Calculated properties

strontium tin selenide (SrSnSe2) in #8 by r²SCAN -> shortest distance from Sn to another atom 2.792 Å